First-principles data

compound & system & functional & remark & mean length of the bonds involved in the stretch [Å] \\
\hline
α-cristobalite SiO2(101) slab bearing 4.9 single silanols (≡Si-OH) per square nanometer of surface & band of the antisymmetric Mo-Cl stretch of Cl bonded to Mo (one mode per cell) at the reacting site after the step O-MoCl4* + H2S → O-MoCl3(SH)* + HCl (earlier: MoCl5 binds at O-H and loses Cl as HCl), cell area 1.6 nm² & GGA-PBEsol & the product may have lower forms & 2.277 \\